| formula | symmetry | system | theory | remark | result |
|---|---|---|---|---|---|
| Al2 As3 Bi3 Ga4 | P3m1, trigonal | shear strain of +5.4% between the [11-20] and [0001] directions | SevenNet-0 (machine-learned potential) | - | strain energy 3.766 meV atom⁻¹; σ_shear 0.776 GPa |
| Al6N2P3As | P3m1 | +1% biaxial strain in the (0001) plane | DFT-PBEsol | - | strain energy 1.891 meV atom⁻¹; direction-averaged in-plane stress σip (positive for tension) 1.826 GPa |
| ordered GaTe0.5S0.5 | P-3m1, trigonal | +1.6% axial strain along [1-100] at fixed cross-section | r2SCAN+D3(BJ) | - | strain energy 1.766 meV atom⁻¹; uniaxial tensile stress (negative in compression) 1.485 GPa |
| intermetallic Ag8In3Sn | R3m, rhombohedral | uniaxial [0001] strain of +3% | DFT-HSE06 | - | strain energy 4.223 meV atom⁻¹; uniaxial tensile stress (negative in compression) 2.313 GPa |
| TiNb11 | Cmmm | -2% uniaxial strain along [100] | DFT-PBEsol | doubtful: the k-mesh, or the interpolation on it, may be too coarse | strain energy 1.727 meV atom⁻¹; uniaxial tensile stress (negative in compression) -0.879 GPa |
| ordered In0.5Ga0.5As | R-3m, rhombohedral | under biaxial strain of +1.5% in the (11-20) plane | CHGNet 0.3.0 (machine-learned potential) | - | strain energy -7.243 meV atom⁻¹; direction-averaged in-plane stress σip (positive for tension) 0.130 GPa |
| ilmenite-type ZnSiO3 | - | +3.6% axial strain along [0001] at fixed cross-section | DFT-r2SCAN | - | strain energy 10.49 meV atom⁻¹; uniaxial tensile stress (negative in compression) 10.15 GPa |
| Li6UO6 | R-3m | +1% uniaxial strain along [1-100] | MACE-MPA-0 (machine-learned potential) | - | strain energy 0.424 meV atom⁻¹; uniaxial tensile stress (negative in compression) 1.152 GPa |
| CaRh3Ge2 | P6/mmm | -1% uniaxial strain along [0001] | DFT-r2SCAN | - | strain energy 1.327 meV atom⁻¹; uniaxial tensile stress (negative in compression) -2.451 GPa |
| ordered InGaSn0.5Ge0.5Se3 | Amm2, orthorhombic | +2.25% (001) biaxial strain, out-of-plane dimension fixed | DFT-r2SCAN | doubtful | strain energy 10.27 meV atom⁻¹ |
| Rb2CoF4 | I4/mmm | -2% uniaxial strain along [110] | DFT-r2SCAN | doubtful | strain energy 1.651 meV atom⁻¹ |
| Ag2 O4 Si1 Zn1 | Pc, monoclinic | under biaxial strain of +1.6% in the (001) plane | PET-MAD-S 1.6 (machine-learned potential) | - | strain energy 2.076 meV atom⁻¹; direction-averaged in-plane stress σip (positive for tension) 1.643 GPa |
| CdSn5Te6 | C2/m | +3% biaxial strain in the (001) plane, other dimensions held | BLYP | - | strain energy 12.85 meV atom⁻¹; direction-averaged in-plane stress σip (positive for tension) 1.695 GPa |
| plutonium cobalt carbide (PuCoC2) | Amm2, orthorhombic | under biaxial strain of +1.5% in the (001) plane | CHGNet 0.3.0 (machine-learned potential) | - | strain energy 2.975 meV atom⁻¹; direction-averaged in-plane stress σip (positive for tension) 2.622 GPa |
| intermetallic ReAu3Cu | C2/c, monoclinic | under biaxial strain of -1% in the (100) plane | DFT-HSE06 | doubtful | strain energy 2.896 meV atom⁻¹; direction-averaged in-plane stress σip (positive for tension) -2.883 GPa |
| ordered Ta0.625Nb0.375 | P4/mmm, tetragonal | under biaxial strain of -0.75% in the (001) plane | SOGGA | doubtful | strain energy 1.870 meV atom⁻¹ |
| intermetallic Pd6AuCu | P4/mmm, tetragonal | uniaxial [001] strain of -2.4% | EAM (force field) | - | strain energy 1.807 meV atom⁻¹; uniaxial tensile stress (negative in compression) -1.566 GPa |
| manganese aluminum germanide (MnAl2Ge) | Cmcm, orthorhombic | under biaxial strain of -1.5% in the (010) plane | PET-OMat-S (machine-learned potential) | - | strain energy 4.318 meV atom⁻¹; direction-averaged in-plane stress σip (positive for tension) -3.226 GPa |
| chromium tin oxide (CrSn2O6) | P4_2/mnm, tetragonal | -2.4% axial strain along [110] at fixed cross-section | MACE-MPA-0 (machine-learned potential) | - | strain energy 7.150 meV atom⁻¹; uniaxial tensile stress (negative in compression) -8.786 GPa |
| Al3 Co1 Cu2 Li1 Sc1 Ta1 | Pm, monoclinic | under biaxial strain of -0.8% in the (001) plane | PET-MAD-S 1.6 (machine-learned potential) | - | strain energy 1.054 meV atom⁻¹; direction-averaged in-plane stress σip (positive for tension) -1.398 GPa |
| ordered WS0.75Se1.25 | Pm, monoclinic | under biaxial strain of -0.8% in the (001) plane | PET-MAD-S 1.6+D3(BJ) (machine-learned potential) | - | strain energy 2.084 meV atom⁻¹; direction-averaged in-plane stress σip (positive for tension) -2.136 GPa |
| L12 PdCu3 | Pm-3m, cubic | uniaxial [110] strain of +1.5% | DFT-PBEsol | - | strain energy 1.288 meV atom⁻¹; uniaxial tensile stress (negative in compression) 2.329 GPa |
| ordered Hg0.25Zn0.75S0.5Se0.5 | R3m, rhombohedral | +2% (0001) biaxial strain, out-of-plane dimension fixed | MACE-MPA-0 (machine-learned potential) | - | strain energy 6.603 meV atom⁻¹; direction-averaged in-plane stress σip (positive for tension) 2.151 GPa |
| intermetallic TaPd | P4/nmm, tetragonal | uniaxial [100] strain of -2% | PET-OMat-S (machine-learned potential) | - | strain energy 0.432 meV atom⁻¹; uniaxial tensile stress (negative in compression) -0.479 GPa |
| scandium zinc aluminum oxide (ScZn3AlO6) | R3m, rhombohedral | under biaxial strain of -0.75% in the (11-20) plane | SevenNet-0 (machine-learned potential) | - | strain energy 0.941 meV atom⁻¹; direction-averaged in-plane stress σip (positive for tension) -1.717 GPa |
| AlNi | C2/m | +3% biaxial strain in the (001) plane, other dimensions held | MEAM (force field) | doubtful: it relaxed to a cell whose proportions differ from the given one's by over 8% | strain energy 21.83 meV atom⁻¹; direction-averaged in-plane stress σip (positive for tension) 8.283 GPa |
| Cd3Hg2ZnTe6 | P3m1 | +0.8% biaxial strain in the (0001) plane | DFT-r2SCAN | - | strain energy 0.883 meV atom⁻¹; direction-averaged in-plane stress σip (positive for tension) 0.592 GPa |
| ordered Ga0.5Al0.5Se | I4/mcm, tetragonal | under biaxial strain of +0.5% in the (001) plane | SCAN+rVV10 | - | strain energy 0.115 meV atom⁻¹; direction-averaged in-plane stress σip (positive for tension) 0.330 GPa |
| ordered Zr0.5Ti0.5TaN2 | Pmm2, orthorhombic | +2% (001) biaxial strain, out-of-plane dimension fixed | PET-OMAD-S (machine-learned potential) | - | strain energy 16.72 meV atom⁻¹; direction-averaged in-plane stress σip (positive for tension) 12.24 GPa |
| Zr2TaNbGe2 | Immm | +2.4% biaxial strain in the (001) plane | PET-OMAD-S (machine-learned potential) | - | strain energy 16.34 meV atom⁻¹; direction-averaged in-plane stress σip (positive for tension) 5.776 GPa |
| La5Y3Sb8 | R-3m | +0.75% biaxial strain in the (0001) plane | DFT-HSE06 | - | strain energy 1.028 meV atom⁻¹; direction-averaged in-plane stress σip (positive for tension) 0.709 GPa |
| F3 P1 | Ama2, orthorhombic | under biaxial strain of -0.75% in the (100) plane | r2SCAN+D3(BJ) | - | strain energy 0.614 meV atom⁻¹; direction-averaged in-plane stress σip (positive for tension) -0.192 GPa |